First-principles data

crystal	symmetry	case	method	remark	result
Au2Ag7Sn3	Amm2	-	PET-OMAD-S (machine-learned potential)	-	G$_{Hill}$ 8.83 GPa; VRH-averaged elastic modulus E 25.69 GPa; VRH Poisson's ratio 0.454; speed of sound (longitudinal, polycrystalline) 3.072 km/s; polycrystalline transverse sound velocity 0.892 km/s; elastic Debye temperature θ$_{D}$ 114.0 K
CuAu-type In$_{0.5}$Ga$_{0.5}$As	-	-	LDA	-	volume per atom 24.8 Å^3/atom
ZrW$_{2}$N$_{3}$	No. 71	-	PET-OMat-S (machine-learned potential)	-	enthalpy of formation -0.51 eV atom⁻¹
V$_{3}$RhSi$_{2}$Ge	No. 62	-	PBE	-	enthalpy of formation -0.38 eV atom⁻¹
NaCl-type rubidium bromide	-	+2% biaxial strain in the (001) plane, other dimensions held	PBEsol	-	hole effective mass (harmonic mean over directions) 1.414 m₀; strain energy E$_{s}$ 3.228 meV atom⁻¹; avg. in-plane stress (+ = tension) 0.644 GPa
LiPd$_{4}$HgAl$_{2}$	No. 166	-	r2SCAN+rVV10	-	calculated E$_{g}$ 0.00 eV
Fe$_{2}$PtPd$_{9}$	No. 123	-	PBE	-	density of states N(E) averaged over approximately E$_{F}$ ± 0.4 eV 0.976 states/eV per atom; spin polarization P close to the Fermi level -28.60 %; maximum site-projected spin moment 3.270 μ_B
TaWS$_{2}$Se$_{2}$	No. 187	-	LDA	-	enthalpy of formation -0.89 eV atom⁻¹
ScGa$_{3}$C$_{3}$	No. 187	on the lattice of ScIn3C3	PET-OMat-S (machine-learned potential)	without LO-TO splitting	maximum zone-center phonon frequency (no LO-TO splitting) 487 cm^-1
KLi3GeO4	P-1	-1% biaxial strain in the (001) plane	PBEsol	-	unit-cell edge length a 5.426 angstrom; lattice constant b 5.923 angstrom; c lattice constant 6.755 angstrom; ρ 3.289 g/cm^3; mean NN distance 1.920 angstrom; minimum first-shell distance around Ge 1.766 angstrom
RbPbI$_{2}$Br	No. 123	at 3 GPa	PBE	-	unit-cell edge length a 6.115 angstrom; c lattice constant 5.710 angstrom; ρ 4.872 g/cm^3; mean NN distance 3.201 angstrom; minimum first-shell distance around I 3.057 angstrom; longest I–neighbour distance in the first coordination sphere 3.057 angstrom
VRuSi	F-43m	-	MACE-MPA-0 (machine-learned potential)	-	G$_{Hill}$ 56.82 GPa; VRH-averaged elastic modulus E 154.6 GPa; elastic modulus C$_{11}$ 255.6 GPa; elastic modulus C$_{12}$ 148.6 GPa; elastic modulus C$_{44}$ 59.15 GPa; VRH Poisson's ratio 0.360